Relaxed structures from a DFT study of N on Te's site in Mg3CdTe4 (P-43m)

They can include metastable forms and reference structures, such as a clean host or a free molecule. Learned potentials proposed many of the starting structures, and made any amorphous part.

A periodic cell (Cd12Mg36NTe47, charge +2, atomic moments summing to 0.6 μB), relaxed in r2SCAN+rVV10 with forces of up to 0.13 eV/Å left:
96
Lattice="6.4584 12.9167 6.4584 6.4584 6.4584 -12.9167 -6.4584 12.9167 -6.4584" pbc="T T T"
N 2.051 21.849 -16.911
Mg 2.987 20.122 -16.19
Mg 0.107 16.202 -16.107
Te 2.138 23.396 -15.369
Te 1.709 17.984 -14.679
Te 4.794 14.615 -14.549
Mg 3.171 16.267 -12.968
Mg 3.456 22.412 -13
Cd 0.018 12.962 -12.905
Mg -3.208 16.156 -12.909
Cd -0.028 19.348 -12.911
Te 1.697 21.001 -11.362
Te 4.833 24.201 -11.379
Te 4.86 11.219 -11.318
Te 1.621 14.621 -11.261
Te 4.884 17.695 -11.288
Te -1.655 17.754 -11.241
Mg 6.473 9.251 -10.148
Mg 0.005 9.722 -9.666
Mg 3.206 12.866 -9.737
Mg 6.571 16.131 -9.72
Mg 3.287 19.381 -9.74
Mg 0.123 22.579 -9.694
Mg 6.464 22.612 -9.745
Mg 3.318 25.8 -9.672
Mg -3.18 13.009 -9.616
Mg -0.136 16.09 -9.575
Te 4.867 8.081 -8.176
Te 4.863 14.525 -8.178
Te 1.704 17.682 -8.194
Te 1.598 11.331 -8.054
Te 8.155 17.744 -8.105
Te 4.856 21.019 -8.121
Te 1.699 24.2 -8.084
Te 8.063 24.218 -8.118
Te 4.869 27.516 -8.114
Te -1.854 14.675 -7.819
Cd 0.166 19.404 -6.589
Mg 3.208 9.649 -6.524
Mg 3.276 16.144 -6.503
Mg 9.708 16.093 -6.51
Cd 6.481 19.381 -6.495
Mg 9.623 22.629 -6.469
Cd 0.017 6.492 -6.397
Cd -0.075 12.97 -6.428
Mg 3.315 22.638 -6.44
Mg -3.163 9.759 -6.35
Cd 6.118 13.213 -6.136
Mg -3.479 16.11 -5.724
Te 1.752 14.498 -4.863
Te -1.33 17.697 -4.908
Te 4.881 17.717 -4.851
Te 1.744 20.978 -4.857
Te 4.85 11.175 -4.827
Te 8.159 14.527 -4.809
Te 11.257 17.695 -4.785
Te 8.069 21.022 -4.823
Te 4.848 24.27 -4.777
Te 1.628 8.14 -4.75
Te -1.839 11.569 -4.699
Mg -3.01 19.307 -3.448
Mg -0.117 9.827 -3.276
Mg 0.047 22.506 -3.287
Mg 0.131 3.265 -3.158
Mg -3.207 6.466 -3.217
Mg 3.268 12.857 -3.214
Mg 0.238 16.153 -3.202
Mg 6.497 16.154 -3.207
Mg 3.349 19.395 -3.216
Mg 9.633 19.384 -3.222
Mg 3.184 6.423 -3.13
Te 4.9 8.076 -1.677
Te -1.337 14.46 -1.666
Te -1.618 20.93 -1.667
Te 1.699 24.123 -1.689
Te 1.704 11.182 -1.65
Te 4.879 14.502 -1.647
Te 1.799 17.765 -1.585
Te 8.088 17.756 -1.595
Te 4.857 21.068 -1.566
Te 1.725 4.72 -1.398
Cd -0.032 6.486 -0.055
Mg 3.309 9.632 0.001
Cd 0.151 12.792 0.044
Cd 6.511 12.901 0.02
Mg 3.355 16.127 0.034
Cd 0.094 19.375 -0.015
Te 1.695 8.022 1.609
Te 4.874 11.252 1.644
Te 1.688 14.555 1.622
Te 1.666 21.028 1.648
Te 8.127 14.556 1.65
Te 4.899 17.728 1.717
Mg 3.266 12.923 3.192
Te 4.835 14.601 4.821
Cd 6.086 12.474 6.04

A periodic cell (Cd6Mg18NTe23, charge +1), relaxed in HSE06 with forces of up to 0.13 eV/Å left:
48
Lattice="6.4584 -6.4584 6.4584 6.4584 -6.4584 -6.4584 6.4584 12.9167 0" pbc="T T T"
Te 11.23 4.814 -4.793
Te 8.043 1.534 -4.683
N 8.473 -3.972 -3.961
Mg 6.437 -3.629 -3.637
Mg 9.906 -0.095 -3.388
Mg 9.622 6.534 -3.269
Mg 9.362 -5.708 -3.221
Mg 12.968 3.261 -3.232
Mg 6.34 3.164 -3.132
Te 8.547 -2.435 -2.416
Te 8.075 -7.847 -1.775
Te 11.198 -11.168 -1.697
Te 4.819 -4.793 -1.688
Te 11.308 1.603 -1.675
Te 8.113 4.788 -1.725
Te 11.529 -4.938 -1.642
Te 14.637 -1.618 -1.577
Te 4.545 1.754 -1.443
Mg 9.575 -9.512 -0.086
Mg 9.851 -3.44 -0.066
Mg 9.69 3.203 -0.06
Cd 6.555 6.51 -0.15
Mg 3.286 -3.137 -0.006
Cd 12.893 -0.044 -0.003
Cd 12.856 6.469 -0.002
Cd 12.986 -6.606 0.073
Mg 16.06 -3.33 0.099
Cd 6.042 0.379 0.399
Mg 2.941 3.19 0.763
Te 14.522 1.683 1.536
Te 5.095 4.787 1.54
Te 8.041 -4.761 1.604
Te 11.244 -1.702 1.609
Te 11.225 4.829 1.611
Te 8.101 8.154 1.557
Te 11.24 -8.141 1.67
Te 8.217 1.526 1.654
Te 4.565 -1.449 1.824
Mg 9.652 -6.396 3.235
Mg 6.441 -3.091 3.218
Mg 12.848 3.177 3.158
Mg 9.625 6.496 3.168
Mg 6.625 3.228 3.262
Mg 9.681 -0.187 3.362
Te 14.528 4.788 4.748
Te 11.222 1.629 4.822
Te 8.158 -1.851 5.041
Cd 12.426 6.062 5.982

A periodic cell (Cd6Mg18NTe23, net moment 1 μB), relaxed in HSE06 with forces of up to 0.10 eV/Å left:
48
Lattice="6.4584 -6.4584 6.4584 6.4584 -6.4584 -6.4584 6.4584 12.9167 0" pbc="T T T"
Te 11.227 -1.689 -4.822
Te 11.23 4.777 -4.815
N 8.447 -4.467 -4.471
Mg 9.406 -6.009 -3.52
Mg 6.912 -3.493 -3.519
Mg 9.666 -0.018 -3.233
Mg 6.362 3.175 -3.16
Mg 12.978 3.214 -3.247
Mg 9.666 6.506 -3.227
Te 8.136 -7.967 -1.787
Te 4.95 -4.786 -1.782
Te 11.228 -4.85 -1.678
Te 8.075 -1.686 -1.672
Te 14.543 -1.658 -1.651
Te 11.286 1.643 -1.667
Te 8.086 4.796 -1.657
Te 4.664 1.645 -1.508
Cd 12.832 -6.541 -0.069
Cd 6.384 -0.077 -0.065
Cd 12.896 6.432 -0.077
Mg 9.653 -9.582 -0.042
Mg 3.331 -3.27 -0.045
Mg 16.042 -3.308 0.032
Mg 9.68 -3.242 -0.013
Cd 12.872 -0.039 -0.027
Mg 9.65 3.172 0.011
Cd 6.382 6.378 -0.042
Mg 2.946 2.942 0.444
Te 8.066 8.071 1.523
Te 8.062 -4.855 1.613
Te 8.052 1.54 1.624
Te 14.543 1.632 1.552
Te 11.271 4.81 1.601
Te 11.373 -8.226 1.674
Te 14.432 -4.887 1.652
Te 11.258 -1.653 1.652
Te 4.687 -1.54 1.665
Mg 9.617 6.442 3.149
Mg 9.746 -6.47 3.179
Mg 6.445 -3.163 3.169
Mg 6.438 3.192 3.214
Mg 12.882 3.158 3.173
Mg 9.613 -0.095 3.288
Te 11.21 8.132 4.745
Te 11.224 1.614 4.819
Te 14.579 4.758 4.756
Te 8.099 -1.797 4.948
Cd 12.494 6.049 6.011

A periodic cell (Cd6Mg18NTe23, charge -1), relaxed in HSE06:
48
Lattice="6.4584 -6.4584 6.4584 6.4584 -6.4584 -6.4584 6.4584 12.9167 0" pbc="T T T"
Cd 6.87 -6.056 -6.066
Te 11.179 -1.747 -4.856
Te 11.394 4.946 -4.868
N 8.147 -4.777 -4.785
Mg 9.284 -6.035 -3.657
Mg 6.884 -3.638 -3.659
Mg 9.662 -0.034 -3.254
Mg 12.941 3.269 -3.254
Mg 12.886 -3.254 -3.239
Mg 6.389 3.192 -3.167
Mg 9.723 6.48 -3.237
Te 8.146 -7.967 -1.769
Te 4.951 -4.774 -1.761
Te 8.053 -1.749 -1.752
Te 11.176 -4.871 -1.745
Te 11.283 1.636 -1.667
Te 14.546 -1.628 -1.637
Te 8.095 4.818 -1.637
Te 11.395 -11.304 -1.519
Te 1.612 -1.526 -1.518
Te 4.707 1.647 -1.516
Mg 9.723 -9.59 -0.074
Cd 12.842 -6.485 -0.08
Cd 6.474 -6.45 -0.053
Mg 3.301 -3.222 -0.07
Cd 6.415 -0.114 -0.085
Mg 9.678 -3.244 -0.041
Mg 16.176 -3.17 0.047
Cd 12.924 0.031 0.021
Mg 9.676 3.195 0.024
Cd 6.417 6.392 0.045
Mg 2.822 2.811 0.412
Te 14.5 -4.814 1.615
Te 11.271 -1.638 1.635
Te 8.07 1.544 1.626
Te 14.564 1.712 1.628
Te 11.296 4.834 1.627
Te 8.13 8.07 1.613
Te 11.394 -8.186 1.668
Te 8.091 -4.829 1.651
Te 4.711 -1.548 1.669
Mg 9.74 -6.514 3.24
Mg 6.407 -3.179 3.241
Mg 9.655 -0.067 3.306
Mg 12.936 3.293 3.301
Mg 9.755 6.491 3.287
Te 8.116 -1.761 4.946
Te 11.278 1.632 4.857

A periodic cell (Cd6Mg18NTe23, net moment 1 μB), relaxed in HSE06 with forces of up to 0.19 eV/Å left:
48
Lattice="6.4584 -6.4584 6.4584 6.4584 -6.4584 -6.4584 6.4584 12.9167 0" pbc="T T T"
Cd 6.854 -6.054 -6.064
Te 11.155 -1.752 -4.858
Te 11.389 4.957 -4.87
N 8.096 -4.733 -4.783
Mg 6.808 -3.611 -3.677
Mg 9.234 -5.903 -3.627
Mg 12.924 3.251 -3.287
Mg 12.868 -3.215 -3.221
Mg 9.661 -0.032 -3.247
Mg 6.385 3.178 -3.16
Mg 9.704 6.464 -3.238
Te 8.217 -7.988 -1.853
Te 11.176 -4.865 -1.75
Te 4.942 -4.784 -1.757
Te 8.048 -1.775 -1.721
Te 11.288 1.632 -1.666
Te 14.559 -1.632 -1.634
Te 8.083 4.798 -1.63
Te 1.594 -1.534 -1.499
Te 4.653 1.626 -1.482
Cd 6.594 0.077 -0.194
Mg 9.74 -9.616 -0.081
Cd 12.849 -6.479 -0.085
Cd 6.493 -6.446 -0.081
Mg 9.695 9.637 -0.081
Mg 9.716 -3.245 -0.014
Cd 12.941 0.034 0.019
Mg 9.698 3.207 0.017
Cd 6.396 6.377 0.031
Mg 16.169 -3.175 0.064
Mg 2.773 2.86 0.429
Te 11.385 -8.181 1.649
Te 8.13 -4.865 1.637
Te 14.488 -4.828 1.626
Te 11.289 -1.637 1.646
Te 14.576 1.716 1.624
Te 11.336 4.832 1.606
Te 8.118 8.036 1.622
Te 8.088 1.567 1.677
Te 4.606 -1.581 1.752
Mg 9.73 -6.571 3.25
Mg 6.472 -3.228 3.231
Mg 9.692 -0.081 3.327
Mg 12.941 3.279 3.302
Mg 9.766 6.464 3.274
Te 4.947 -4.85 4.907
Te 8.115 -1.759 4.932
Te 11.274 1.639 4.865

A periodic cell (Cd6Mg18NTe23, charge +3), relaxed in HSE06:
48
Lattice="6.4584 -6.4584 6.4584 6.4584 -6.4584 -6.4584 6.4584 12.9167 0" pbc="T T T"
Te 11.208 4.854 -4.732
Te 11.184 -1.86 -4.49
N 8.429 -4.19 -4.128
Mg 6.391 -3.863 -3.825
Mg 9.932 0.534 -3.619
Mg 9.373 -5.918 -3.309
Mg 12.96 3.341 -3.172
Mg 9.596 6.54 -3.183
Mg 13.159 -3.39 -3.002
Te 9.007 -2.577 -2.955
Te 8.122 -7.887 -1.719
Te 4.887 -4.786 -1.684
Te 11.231 -11.153 -1.633
Te 11.486 -5.098 -1.646
Te 14.592 -1.524 -1.617
Te 11.31 1.7 -1.607
Te 8.017 4.809 -1.605
Te 4.579 1.684 -1.453
Cd 6.741 6.883 -0.313
Mg 9.592 -9.543 -0.008
Mg 10.024 -3.565 0.042
Mg 3.304 -3.136 -0.041
Cd 12.915 0.007 0.034
Mg 9.683 3.275 0.024
Cd 12.89 6.449 0.001
Cd 12.967 -6.725 0.088
Mg 16.012 -3.151 0.088
Cd 6.068 0.346 0.438
Mg 2.809 2.871 0.475
Te 8.067 -4.756 1.58
Te 14.318 -4.741 1.633
Te 11.221 -1.637 1.592
Te 14.507 1.686 1.618
Te 11.246 4.876 1.642
Te 8.119 8.227 1.641
Te 8.206 1.556 1.673
Te 11.29 -8.199 1.755
Te 4.595 -1.51 1.805
Mg 9.618 -6.435 3.227
Mg 6.449 -3.129 3.217
Mg 12.811 3.198 3.19
Mg 9.684 6.546 3.193
Mg 12.707 -3.193 3.359
Mg 9.653 -0.175 3.357
Te 14.506 4.784 4.773
Te 11.116 1.674 4.867
Te 8.173 -1.873 5.016
Cd 12.42 6.052 6.022

A periodic cell (Cd6Mg18NTe23, charge +2, net moment 1 μB), relaxed in HSE06 with forces of up to 0.11 eV/Å left:
48
Lattice="6.4584 -6.4584 6.4584 6.4584 -6.4584 -6.4584 6.4584 12.9167 0" pbc="T T T"
Te 11.205 4.834 -4.75
N 8.5 -4.035 -4.01
Mg 6.445 -3.706 -3.718
Mg 9.883 0.184 -3.534
Mg 9.393 -5.815 -3.257
Mg 12.97 3.288 -3.217
Mg 9.598 6.555 -3.217
Mg 6.291 3.223 -3.111
Te 8.838 -2.499 -2.629
Te 8.097 -7.865 -1.755
Te 11.212 -11.165 -1.67
Te 11.526 -4.986 -1.671
Te 4.876 -4.773 -1.69
Te 11.302 1.626 -1.67
Te 8.052 4.812 -1.654
Te 14.619 -1.573 -1.593
Te 4.55 1.735 -1.437
Mg 9.586 -9.53 -0.053
Cd 6.52 6.545 -0.064
Mg 9.924 -3.51 -0.027
Mg 3.276 -3.14 -0.033
Cd 12.893 -0.024 0.013
Mg 9.689 3.228 -0.05
Cd 12.863 6.438 0.007
Cd 12.969 -6.651 0.062
Mg 16.049 -3.255 0.081
Cd 6.045 0.373 0.43
Mg 2.927 3.092 0.636
Te 8.046 -4.763 1.587
Te 11.22 -1.679 1.597
Te 8.222 1.537 1.649
Te 14.508 1.689 1.569
Te 11.227 4.832 1.628
Te 8.101 8.174 1.579
Te 11.27 -8.159 1.713
Te 14.4 -4.823 1.698
Te 4.988 4.725 1.653
Te 4.569 -1.482 1.812
Mg 9.632 -6.402 3.241
Mg 6.438 -3.112 3.216
Mg 12.827 3.171 3.191
Mg 9.646 6.523 3.172
Mg 6.674 3.181 3.31
Mg 9.671 -0.172 3.367
Te 14.506 4.799 4.758
Te 11.193 1.62 4.87
Te 8.16 -1.863 5.026
Cd 12.405 6.051 6.013

A periodic cell (Cd6Mg18NTe23, charge -2, net moment 1 μB), relaxed in HSE06 with forces of up to 0.15 eV/Å left:
48
Lattice="6.4584 -6.4584 6.4584 6.4584 -6.4584 -6.4584 6.4584 12.9167 0" pbc="T T T"
Cd 6.946 -6.005 -6.014
Te 11.206 -1.709 -4.858
Te 11.336 4.894 -4.873
N 8.208 -4.696 -4.708
Mg 9.298 -5.994 -3.623
Mg 6.915 -3.603 -3.623
Mg 12.919 3.289 -3.258
Mg 12.87 -3.245 -3.228
Mg 9.663 -0.042 -3.237
Mg 6.386 3.179 -3.162
Mg 9.731 6.462 -3.244
Te 8.142 -7.976 -1.755
Te 4.93 -4.768 -1.753
Te 11.201 -4.871 -1.704
Te 8.043 -1.712 -1.706
Te 11.283 1.635 -1.657
Te 11.35 -11.31 -1.559
Te 1.599 -1.571 -1.576
Te 14.549 -1.644 -1.643
Te 8.085 4.82 -1.638
Te 4.698 1.656 -1.532
Mg 9.713 -9.615 -0.085
Cd 12.837 -6.516 -0.061
Cd 6.465 -6.444 -0.067
Mg 3.287 -3.199 -0.086
Cd 6.401 -0.08 -0.055
Mg 9.666 -3.245 -0.034
Cd 12.924 0.006 0.013
Mg 9.677 3.209 0.021
Cd 6.428 6.424 0.045
Mg 16.149 -3.203 0.07
Mg 2.836 2.846 0.452
Te 14.484 -4.848 1.636
Te 11.262 -1.645 1.645
Te 8.071 1.581 1.641
Te 14.557 1.676 1.615
Te 11.289 4.838 1.627
Te 8.118 8.104 1.605
Te 11.366 -8.2 1.675
Te 8.081 -4.827 1.653
Te 4.705 -1.544 1.679
Mg 9.722 -6.529 3.238
Mg 6.377 -3.19 3.241
Mg 9.639 -0.061 3.306
Mg 12.943 3.268 3.277
Mg 9.731 6.511 3.27
Te 11.262 1.633 4.847
Te 8.11 -1.758 4.925

A periodic cell (Cd6Mg18NTe23, charge +1), relaxed in DD-RSH-CAM with forces of up to 0.12 eV/Å left:
48
Lattice="6.4584 -6.4584 6.4584 6.4584 -6.4584 -6.4584 6.4584 12.9167 0" pbc="T T T"
Te 11.23 4.814 -4.788
Te 8.05 1.543 -4.687
N 8.47 -3.977 -3.969
Mg 6.442 -3.622 -3.635
Mg 9.902 -0.091 -3.389
Mg 9.617 6.526 -3.266
Mg 9.363 -5.703 -3.22
Mg 12.967 3.262 -3.23
Mg 6.341 3.16 -3.131
Te 8.577 -2.453 -2.438
Te 8.083 -7.848 -1.788
Te 11.195 -11.165 -1.7
Te 4.811 -4.791 -1.704
Te 11.304 1.604 -1.681
Te 8.111 4.78 -1.719
Te 11.515 -4.916 -1.648
Te 14.64 -1.625 -1.582
Te 4.539 1.763 -1.445
Mg 9.573 -9.513 -0.089
Mg 9.844 -3.435 -0.062
Mg 9.696 3.201 -0.058
Cd 6.548 6.501 -0.134
Mg 3.285 -3.136 -0.008
Cd 12.893 -0.047 0
Cd 12.857 6.473 -0.007
Cd 12.978 -6.596 0.069
Mg 16.068 -3.326 0.097
Cd 6.045 0.376 0.394
Mg 2.937 3.193 0.767
Te 14.527 1.687 1.544
Te 8.044 -4.757 1.616
Te 11.243 -1.712 1.618
Te 5.079 4.776 1.556
Te 11.226 4.829 1.618
Te 8.105 8.159 1.564
Te 11.235 -8.149 1.67
Te 8.221 1.531 1.656
Te 4.564 -1.456 1.827
Mg 9.656 -6.394 3.237
Mg 6.439 -3.09 3.224
Mg 12.847 3.175 3.16
Mg 9.625 6.498 3.17
Mg 6.627 3.226 3.26
Mg 9.684 -0.187 3.362
Te 14.53 4.788 4.739
Te 11.22 1.627 4.822
Te 8.164 -1.852 5.04
Cd 12.425 6.06 5.979

A periodic cell (Cd6Mg18NTe23, net moment 1 μB), relaxed in DD-RSH-CAM:
48
Lattice="6.4584 -6.4584 6.4584 6.4584 -6.4584 -6.4584 6.4584 12.9167 0" pbc="T T T"
Te 11.223 -1.694 -4.818
Te 11.227 4.774 -4.811
N 8.447 -4.467 -4.472
Mg 9.406 -6.004 -3.522
Mg 6.916 -3.494 -3.52
Mg 9.667 -0.018 -3.233
Mg 6.36 3.175 -3.158
Mg 12.977 3.214 -3.248
Mg 9.666 6.505 -3.227
Te 8.139 -7.969 -1.794
Te 4.947 -4.783 -1.789
Te 11.224 -4.843 -1.682
Te 8.081 -1.689 -1.676
Te 14.548 -1.663 -1.655
Te 11.282 1.646 -1.671
Te 8.089 4.792 -1.661
Te 4.659 1.648 -1.51
Cd 12.832 -6.539 -0.069
Cd 6.386 -0.077 -0.065
Cd 12.897 6.432 -0.077
Mg 9.653 -9.582 -0.044
Mg 3.331 -3.269 -0.047
Mg 16.043 -3.308 0.033
Mg 9.679 -3.242 -0.013
Cd 12.873 -0.04 -0.027
Mg 9.651 3.172 0.011
Cd 6.381 6.377 -0.04
Mg 2.944 2.94 0.449
Te 8.072 8.076 1.527
Te 8.066 -4.851 1.619
Te 8.057 1.545 1.629
Te 14.548 1.636 1.556
Te 11.267 4.806 1.607
Te 11.37 -8.232 1.676
Te 14.437 -4.882 1.657
Te 11.253 -1.658 1.657
Te 4.682 -1.542 1.668
Mg 9.616 6.443 3.149
Mg 9.748 -6.472 3.18
Mg 6.443 -3.162 3.171
Mg 6.437 3.193 3.214
Mg 12.882 3.156 3.173
Mg 9.613 -0.096 3.289
Te 11.206 8.135 4.74
Te 11.22 1.618 4.815
Te 14.582 4.755 4.751
Te 8.102 -1.802 4.946
Cd 12.494 6.049 6.01

A periodic cell (Cd6Mg18NTe23, charge -1), relaxed in DD-RSH-CAM with forces of up to 0.12 eV/Å left:
48
Lattice="6.4584 -6.4584 6.4584 6.4584 -6.4584 -6.4584 6.4584 12.9167 0" pbc="T T T"
Cd 6.871 -6.054 -6.066
Te 11.175 -1.751 -4.852
Te 11.39 4.943 -4.862
N 8.149 -4.774 -4.784
Mg 9.283 -6.029 -3.659
Mg 6.89 -3.639 -3.661
Mg 9.662 -0.034 -3.255
Mg 12.941 3.268 -3.254
Mg 12.886 -3.254 -3.24
Mg 6.388 3.191 -3.166
Mg 9.722 6.481 -3.237
Te 8.149 -7.969 -1.777
Te 4.949 -4.772 -1.768
Te 8.059 -1.751 -1.755
Te 11.173 -4.865 -1.748
Te 11.278 1.639 -1.671
Te 14.549 -1.634 -1.641
Te 8.099 4.813 -1.641
Te 11.389 -11.299 -1.525
Te 1.617 -1.531 -1.524
Te 4.702 1.651 -1.518
Mg 9.721 -9.589 -0.074
Cd 6.474 -6.45 -0.054
Cd 12.842 -6.483 -0.08
Mg 3.303 -3.223 -0.071
Cd 6.415 -0.114 -0.084
Mg 9.678 -3.244 -0.04
Mg 16.177 -3.17 0.047
Cd 12.924 0.03 0.021
Mg 9.677 3.195 0.024
Cd 6.417 6.39 0.045
Mg 2.82 2.809 0.418
Te 14.504 -4.808 1.62
Te 11.267 -1.643 1.639
Te 8.075 1.549 1.631
Te 14.568 1.717 1.633
Te 11.292 4.83 1.632
Te 8.135 8.073 1.617
Te 11.391 -8.192 1.671
Te 8.095 -4.825 1.656
Te 4.706 -1.551 1.672
Mg 9.742 -6.514 3.24
Mg 6.407 -3.178 3.241
Mg 9.654 -0.069 3.307
Mg 12.935 3.292 3.302
Mg 9.754 6.49 3.287
Te 8.12 -1.765 4.945
Te 11.273 1.634 4.853

A periodic cell (Cd6Mg18NTe23, charge -2, net moment 1 μB), relaxed in DD-RSH-CAM with forces of up to 0.19 eV/Å left:
48
Lattice="6.4584 -6.4584 6.4584 6.4584 -6.4584 -6.4584 6.4584 12.9167 0" pbc="T T T"
Cd 6.948 -6.002 -6.012
Te 11.204 -1.711 -4.854
Te 11.331 4.89 -4.87
N 8.211 -4.692 -4.708
Mg 9.295 -5.989 -3.626
Mg 6.919 -3.606 -3.626
Mg 12.92 3.289 -3.258
Mg 12.869 -3.245 -3.228
Mg 9.663 -0.042 -3.238
Mg 6.385 3.179 -3.162
Mg 9.731 6.463 -3.244
Te 8.147 -7.981 -1.759
Te 4.925 -4.765 -1.756
Te 11.198 -4.865 -1.706
Te 8.049 -1.712 -1.707
Te 11.279 1.638 -1.661
Te 11.345 -11.309 -1.564
Te 1.6 -1.576 -1.582
Te 14.552 -1.648 -1.647
Te 8.089 4.816 -1.641
Te 4.696 1.66 -1.535
Mg 9.713 -9.616 -0.084
Cd 12.836 -6.515 -0.061
Cd 6.466 -6.444 -0.068
Mg 3.287 -3.199 -0.085
Cd 6.4 -0.08 -0.055
Mg 9.665 -3.245 -0.034
Cd 12.923 0.006 0.013
Mg 9.677 3.209 0.02
Cd 6.429 6.423 0.044
Mg 16.148 -3.203 0.068
Mg 2.834 2.845 0.456
Te 14.488 -4.844 1.64
Te 11.258 -1.648 1.648
Te 8.075 1.585 1.644
Te 14.561 1.678 1.619
Te 11.284 4.834 1.632
Te 8.12 8.106 1.609
Te 11.361 -8.201 1.678
Te 8.085 -4.824 1.657
Te 4.703 -1.549 1.683
Mg 9.722 -6.528 3.239
Mg 6.379 -3.19 3.243
Mg 9.638 -0.062 3.306
Mg 12.942 3.266 3.277
Mg 9.73 6.51 3.271
Te 11.257 1.635 4.843
Te 8.114 -1.759 4.922

A periodic cell (Cd6Mg18NTe23, net moment 1 μB), relaxed in DD-RSH-CAM with forces of up to 0.14 eV/Å left:
48
Lattice="6.4584 -6.4584 6.4584 6.4584 -6.4584 -6.4584 6.4584 12.9167 0" pbc="T T T"
Cd 6.853 -6.05 -6.063
Te 11.15 -1.756 -4.853
Te 11.385 4.954 -4.864
N 8.096 -4.726 -4.783
Mg 6.811 -3.609 -3.679
Mg 9.229 -5.891 -3.626
Mg 12.923 3.25 -3.287
Mg 12.868 -3.215 -3.222
Mg 9.662 -0.032 -3.249
Mg 6.384 3.178 -3.16
Mg 9.703 6.465 -3.237
Te 8.227 -7.993 -1.868
Te 11.173 -4.858 -1.754
Te 4.94 -4.782 -1.764
Te 8.054 -1.777 -1.723
Te 11.282 1.634 -1.669
Te 14.562 -1.638 -1.638
Te 8.087 4.793 -1.634
Te 1.598 -1.537 -1.504
Te 4.647 1.63 -1.485
Cd 6.6 0.085 -0.198
Mg 9.74 -9.616 -0.08
Cd 12.849 -6.477 -0.084
Cd 6.496 -6.449 -0.085
Mg 9.689 9.629 -0.087
Mg 9.716 -3.245 -0.014
Cd 12.941 0.033 0.019
Mg 9.699 3.208 0.017
Cd 6.396 6.376 0.032
Mg 16.17 -3.176 0.063
Mg 2.77 2.86 0.434
Te 8.134 -4.862 1.641
Te 14.493 -4.823 1.631
Te 14.58 1.721 1.628
Te 11.333 4.829 1.611
Te 8.123 8.04 1.628
Te 11.381 -8.186 1.652
Te 11.284 -1.642 1.65
Te 8.094 1.573 1.682
Te 4.591 -1.595 1.765
Mg 9.732 -6.57 3.25
Mg 6.48 -3.232 3.238
Mg 9.692 -0.082 3.328
Mg 12.94 3.278 3.303
Mg 9.765 6.462 3.275
Te 4.94 -4.845 4.9
Te 8.12 -1.762 4.931
Te 11.27 1.641 4.861

A periodic cell (Cd6Mg18NTe23, charge +3), relaxed in DD-RSH-CAM with forces of up to 0.11 eV/Å left:
48
Lattice="6.4584 -6.4584 6.4584 6.4584 -6.4584 -6.4584 6.4584 12.9167 0" pbc="T T T"
Te 11.205 4.85 -4.729
Te 11.176 -1.867 -4.478
N 8.429 -4.186 -4.129
Mg 6.397 -3.86 -3.824
Mg 9.927 0.529 -3.613
Mg 9.37 -5.909 -3.311
Mg 12.962 3.343 -3.173
Mg 9.597 6.538 -3.186
Mg 13.163 -3.389 -3.001
Te 9.003 -2.588 -2.96
Te 8.126 -7.885 -1.726
Te 11.481 -5.088 -1.651
Te 4.885 -4.783 -1.692
Te 11.228 -11.15 -1.637
Te 14.597 -1.528 -1.619
Te 11.307 1.705 -1.613
Te 8.022 4.805 -1.61
Te 4.573 1.687 -1.453
Cd 6.739 6.878 -0.31
Mg 9.591 -9.542 -0.012
Mg 10.02 -3.562 0.043
Mg 3.305 -3.134 -0.04
Cd 12.912 0.008 0.035
Mg 9.683 3.274 0.025
Cd 12.889 6.45 0.002
Cd 12.967 -6.72 0.087
Mg 16.014 -3.152 0.087
Cd 6.077 0.339 0.429
Mg 2.805 2.872 0.481
Te 8.074 -4.753 1.588
Te 14.325 -4.735 1.638
Te 11.218 -1.643 1.599
Te 14.512 1.691 1.621
Te 11.241 4.872 1.648
Te 8.123 8.231 1.644
Te 8.21 1.56 1.679
Te 11.288 -8.206 1.754
Te 4.591 -1.509 1.806
Mg 9.622 -6.439 3.229
Mg 6.447 -3.128 3.218
Mg 12.812 3.198 3.188
Mg 9.682 6.548 3.193
Mg 12.708 -3.195 3.362
Mg 9.653 -0.175 3.359
Te 14.512 4.778 4.768
Te 11.113 1.678 4.863
Te 8.175 -1.877 5.015
Cd 12.418 6.047 6.016

A periodic cell (Cd6Mg18NTe23, charge +2, net moment 1 μB), relaxed in DD-RSH-CAM with forces of up to 0.16 eV/Å left:
48
Lattice="6.4584 -6.4584 6.4584 6.4584 -6.4584 -6.4584 6.4584 12.9167 0" pbc="T T T"
Te 11.203 4.831 -4.745
N 8.499 -4.034 -4.011
Mg 6.446 -3.707 -3.72
Mg 9.881 0.184 -3.529
Mg 9.391 -5.811 -3.257
Mg 12.97 3.289 -3.218
Mg 9.598 6.552 -3.218
Mg 6.292 3.222 -3.108
Te 8.844 -2.51 -2.64
Te 8.101 -7.865 -1.761
Te 11.209 -11.161 -1.674
Te 11.52 -4.977 -1.676
Te 4.873 -4.769 -1.698
Te 11.298 1.631 -1.675
Te 8.057 4.808 -1.659
Te 14.625 -1.577 -1.596
Te 4.546 1.738 -1.438
Mg 9.585 -9.53 -0.055
Cd 6.519 6.541 -0.063
Mg 9.922 -3.507 -0.026
Mg 3.276 -3.139 -0.033
Cd 12.893 -0.025 0.013
Mg 9.688 3.227 -0.049
Cd 12.862 6.439 0.007
Cd 12.968 -6.646 0.061
Mg 16.051 -3.254 0.082
Cd 6.051 0.37 0.425
Mg 2.924 3.093 0.64
Te 8.051 -4.76 1.594
Te 11.217 -1.685 1.603
Te 14.514 1.694 1.574
Te 11.222 4.828 1.634
Te 8.105 8.178 1.583
Te 11.267 -8.165 1.715
Te 14.405 -4.819 1.702
Te 8.225 1.542 1.655
Te 4.979 4.718 1.665
Te 4.566 -1.482 1.813
Mg 9.633 -6.403 3.243
Mg 6.437 -3.111 3.217
Mg 12.827 3.171 3.191
Mg 9.645 6.524 3.172
Mg 6.676 3.183 3.312
Mg 9.671 -0.172 3.367
Te 14.511 4.794 4.752
Te 11.189 1.623 4.866
Te 8.163 -1.866 5.025
Cd 12.404 6.048 6.008
